Simulation summary

A sulfur substitutional on oxygen (S_{O}) in monoclinic Ga₂O₃ (charge +1, spin 1/2, on the O site with 3 Ga at a mean 1.91 Å, about C1 symmetry, nucleus: S with 3 Ga at 2.22 to 2.46 Å and 1 O at 2.54 Å, part of the defect and with the most spin) was studied in PBEsol on HSE06 geometries (remark: this charge is never the stable one; the isotropic part lacks core polarization), where its isotropic ³³S hyperfine coupling a equals 58.9 MHz and its axial ³³S hyperfine coupling b (A∥ = a + 2b) equals 49.5 MHz.

Within rev-vdW-DF2, CH₃CCH(ads) → CH₂CCH(ads) + H(ads) on Al/Cu-terminated η2-CuAl(001) in the b < c < a axis setting (remark: not checked against measurements) is found to have a reaction energy (each species adsorbed separately) of 0.27 eV.

thermal AB-cycle ALD of RuAl (A = RuH₂(PF₃)₄, B = Al(CH₃)₃) on Al/Ru-terminated RuAl(110) (doses: 10 Pa for 2 s then 100 Pa for 10 s, with 5 s purges) was studied in a mean-field microkinetic model on optB88-vdW//rev-vdW-DF2 (worse than guessing on published processes) (remark: this model missed its lab check; growth from the precursor alone may be false; no growth of RuAl, with solid AlF3 favoured; that may be false, as this functional puts deposition too far uphill; the precursor alone deposits more if its residues can form a compound), where its net Al growth per cycle (100 °C) equals 0.00 atoms/nm² and its net Ru growth per cycle (100 °C) equals 0.032 atoms/nm².

SrTiO₃ perovskite (1 Al replacing Ti, 1 H interstitial, 8-f.u. cell) (lowest-energy config. found, stress = 0, SG P1, pseudocubic a ≤ b ≤ c) was studied in DFT-LDA (remark: the same calculation in r2SCAN+rVV10 missed its lab check; the cell is polar, so this may be a frozen ferroelectric's response; omits the quantum motion that keeps real SrTiO3 non-polar), where its soft-mode share of the ionic permittivity along a equals 0.22.